Calculated properties

Formula	Symmetry	Functional	Remark	Result
Tl3AsSeS2	Cm	PET-OMat-S (machine-learned potential)	-	Debye characteristic temperature from elastic data 95.31 K
Ba3SrZr4O12	Im-3m	rigid-ion Morse (force field)	-	Debye characteristic temperature from elastic data 559.4 K
ordered PtGe0.5Si0.5	Pmn2_1	MACE-MPA-0 (machine-learned potential)	-	Debye characteristic temperature from elastic data 273.1 K
VTaC2	P4/mmm	PBE	-	Debye characteristic temperature from elastic data 690.5 K
Na6CuAgO4	R-3	MACE-MPA-0 (machine-learned potential)	-	Debye characteristic temperature from elastic data 247.1 K
HfZrSiGeO8	I-4m2	SevenNet-l3i5 (machine-learned potential)	-	Debye characteristic temperature from elastic data 566.6 K
L12 Pd3Au	Pm-3m	PET-MAD-S 1.6 (machine-learned potential)	-	Debye characteristic temperature from elastic data 224.3 K
In2GaSb3	Imm2	PW91	doubtful	Debye characteristic temperature from elastic data 205.2 K
AlVC2	R3m	PBEsol	-	Debye characteristic temperature from elastic data 617.2 K
BiGaTe3	C2/m	MACE-MPA-0 (machine-learned potential)	-	Debye characteristic temperature from elastic data 126.1 K
Sc2GeSiO7	Cm	SevenNet-0+D3(BJ) (machine-learned potential)	-	Debye characteristic temperature from elastic data 561.1 K
Ga2Al3P4As	R3m	PBEsol	-	Debye characteristic temperature from elastic data 450.3 K; orientationally averaged effective hole mass (harmonic average) 0.246 m0
Li2ScInO4	I-4m2	r²SCAN	-	Debye characteristic temperature from elastic data 574.1 K
NaLiTaNbO6	R3	MACE-MPA-0 (machine-learned potential)	-	Debye characteristic temperature from elastic data 460.8 K
BeGeAsP	I212121	PET-MAD-S 1.6 (machine-learned potential)	-	Debye characteristic temperature from elastic data 455.6 K
L12 CuNi3	-	MEAM (force field)	-	Debye characteristic temperature from elastic data 450.9 K
InGaAl2O6	Cm	SevenNet-0+D3(BJ) (machine-learned potential)	-	Debye characteristic temperature from elastic data 518.2 K
Ti3Pt2NiGe3	I-4m2	PBE	-	Debye characteristic temperature from elastic data 351.1 K
PtPd3Ni2Si3	Amm2	PBEsol	-	Debye characteristic temperature from elastic data 367.6 K
SnPb3F8	Pm-3m	PET-MAD-S 1.6 (machine-learned potential)	-	Debye characteristic temperature from elastic data 235.3 K
NbWSi4	P-1	PBEsol	-	Debye characteristic temperature from elastic data 633.9 K
SnPbGe2Se2S2	P1	SevenNet-0 (machine-learned potential)	-	Debye characteristic temperature from elastic data 143.0 K
Cd2TeS	P-4m2	RPBE	-	Debye characteristic temperature from elastic data 172.6 K
ordered Zr0.5Ti0.5S	P4mm	PBEsol	-	Debye characteristic temperature from elastic data 433.1 K